## hydroxylated monoclinic HfO2(001), with 7.6 bridging OH per nm², surface Hf atom (bonded to 6 O, and to N of the adsorbate; 1.1 Å below the adsorbate-free surface's top heavy atom) beside intact adsorbed aniline, coverage 0.95 per nm²
r²SCAN ΔSCF on r²SCAN+rVV10 geometries results
remark: its lab check passed, but had no case like this; less sure for a transition metal in a compound
XPS chemical shift of Hf 4f7/2 from the substrate component: -0.12 eV
Hf 4f7/2 CLS in the initial-state approximation, relative to the substrate peak: -0.24 eV
Hf 4f7/2 XPS shift due to final-state effects, measured from the substrate's own peak: 0.12 eV